Calculations on the I-elimination step SiI₃N(C(CH₃)(NCH₃))(CH₃)(ad) → SiI₂N(C(CH₃)(NCH₃))(CH₃)(ad) + I(ad) on the Ni termination of δ-Ni₂Si(100) (axis convention b < a < c) with RPBE//rev-vdW-DF2 yield an energy of the transition state relative to the gas-phase reactant of 0.07 eV.
Calculations on an In atom (bonded to 6 O at 2.10 to 2.30 Å) in indium zinc oxide (amorphous, 5 In per 1 Zn) (quenched, defect-free, sample ID 1) with HSE06 on r2SCAN geometries (remark: such values missed their lab check, which had only other elements; a learned potential made the glass) yield a quadrupole coupling C_Q of ¹¹⁵In of -185 MHz.
Calculations on Si–N bond cleavage by H2O, aided by H₂PO₄⁻(aq), in the Si(NH₂)₂F-NHSiH₃ cluster model of silicon nitride (microsolvated by 3 extra waters, 1 mol/L etchant, associative route) with r2SCAN-D4/SMD//B3LYP-D4 (remark: this method missed its lab check; ωB97M-V's Si-N barriers are far below those from measured etch rates) yield a Gibbs energy barrier at 25 °C (largest rise from the reactants or any minimum reached first) of 32.3 kJ/mol and a log10 of the Eyring rate per bond in s⁻¹ (25 °C, 1 mol/L of etchant) of 7.1.
Calculations on vacancy-compensated Zn-doped Pca2₁ ZrO₂, Zn on 3.12% of cation sites and vacancies on 1.56% of O sites ((111) growth plane, +2% biaxial strain, disorder represented by a single quasi-random Zr₃₁ZnO₆₃ supercell) with r2SCAN+rVV10 yield a mean Born effective charge of Zn of 2.41 e, a mean Born effective charge of Zr of 5.34 e and a mean Born effective charge of O of -2.67 e.
Calculations on Hf-doped InGaZnO₄ (R3m, 11.1% of Zn sites substituted, 1.4×10²¹ cm⁻³) (ordered uncharged dopants in a crystal with separate gallium and zinc layers, r2SCAN-optimized lattice of the undoped material, spin-orbit effects ignored) with HSE06 on r2SCAN geometries (remark: this method missed its lab check) yield a rise of the absorption edge (undoped host with as many electrons in rigid bands) of 1.902 eV, an optical effective mass (undoped host with as many electrons in rigid bands) of 0.619 m_e and a unscreened plasma energy (undoped host with as many electrons in rigid bands) of 2.46 eV.
Calculations on an isolated pair of neutral F and Rb atoms (lowest electronic state found, spin-unrestricted) with scalar-relativistic r2SCAN yield an expectation value of S² (1.6 Å apart) of 0.00 and an expectation value of S² (1.8 Å apart) of 0.00.
With scalar-relativistic LDA, we obtain for a two-atom system of uncharged Br and Cs in free space (lowest electronic state found, head-on collision, vs. center-of-mass energy) (remark: not checked against measurements) a distance of closest approach (at 1000 eV) of 0.689 Å and a distance of closest approach (at 3000 eV) of 0.4832 Å.
Calculations on Ta-substituted R3m InGaZnO₄ (In-site fraction 6.25%, dopant density 7.7×10²⁰ cm⁻³) (ordered uncharged dopants in a crystal with separate gallium and zinc layers, r2SCAN-optimized lattice of the undoped material, spin-orbit effects ignored) with r²SCAN (remark: the same calculation in HSE06 missed its lab check) yield an optical effective mass of the electrons of 0.530 m_e and a unscreened plasma energy of 2.00 eV.
With ωB97M-V//ωB97X-D3(BJ), we obtain for gaseous CH3C(O)OC(CH3)2 (remark: not checked against measurements) an adiabatic ionization energy of 6.20 eV.
Calculations on a t-HfO₂ (110) slab in vacuum (P42/nmc, 6 cation layers) (planes indexed using lattice constants 3.6, 3.6, 5.2 Å, after adsorption of 2 H₂O on each face of the 26 Å² cell) with one-shot HSE06 on r2SCAN+rVV10 orbitals and geometries (remark: the same calculation in r2SCAN+rVV10 missed its lab check; it may have no barrier to the lower form; only metastable) yield a surface energy (mean of both faces, relative to the crystal and free H2O at 0 K) of -0.14 J/m².
Calculations on interstitial Cl in amorphous InGaZnO4 of low density (5.53 g/cm³) (at a site where it rests at charge -1 as a chloride ion, with Cl bonded to In at 2.55 Å, In at 2.71 Å, Fermi level at the conduction band minimum, against ½Cl2) with HSE (remark: a learned potential made the glass; not checked against measurements; one site in one model) yield a formation energy (charge -1) of -1.19 eV.
Calculations on Ga hopping between interstitial positions in Ge (germanium) (path: the lowest for long-range travel, charge +1) with GGA-PBEsol yield a migration barrier of 1.07 eV.
With RPBE ΔSCF on r2SCAN+rVV10 geometries, we obtain for a Cl atom (bonded to 3 W of the surface; one of 3 alike) of reacted SiCl4 (split into ClSi (on W) and 3 × Cl (on W)) on W(110) (clean surface) (adsorbed at an areal density of 0.88/nm²) (remark: its lab check passed, but had no case like this; other products may be lower) a core-level Cl 2p3/2 binding energy (from the Fermi level, calibrated to one measured line) of 199.58 eV.
With PW6B95-D3(BJ)//ωB97X-D3(BJ), we obtain for an intermediate of the gas-phase oxidative addition Mo(CH2CHCH2)Cp(CO) + Si2H6 → Mo(CH2CHCH2)(SiH3)2Cp(CO) (singlet, with both the old and the new bonds) (remark: not checked against measurements) an enthalpy at 298 K relative to the separated reactants of -148.6 kJ/mol.
With r²SCAN, we obtain for a single interstitial Mo atom in a-Al₂O₃ (q = +1, ensemble mean over amorphous models, lowest-energy site in each) (remark: this method missed its lab check; a learned potential made the glass) a distance from Mo to its nearest atom of 2.10 Å.
Calculations on the H₃PO₄-induced splitting of the Si–N bond in a water-solvated silicon nitride cluster (SiF₃-N(SiH₃)₂) (microsolvated by 3 extra waters, 1 mol/L etchant, associative route) with DLPNO-CCSD(T)/CBS//B3LYP-D4 plus ωB97M-V/SMD solvation (remark: this method missed its lab check) yield a Gibbs energy of the reactant complex relative to the separated reactants (25 °C) of 38.2 kJ/mol, a Gibbs energy of the first transition state relative to the separated reactants (Si-O forms, 25 °C) of 40.5 kJ/mol, a Gibbs energy of the first intermediate relative to the separated reactants (adduct, 25 °C) of 29.4 kJ/mol, a Gibbs energy of the second transition state relative to the separated reactants (H transfer, 25 °C) of 60.4 kJ/mol, a Gibbs energy of the second intermediate relative to the separated reactants (adduct, 25 °C) of 25.1 kJ/mol and a Gibbs energy of the third transition state relative to the separated reactants (Si-N breaks, 25 °C) of 38.6 kJ/mol.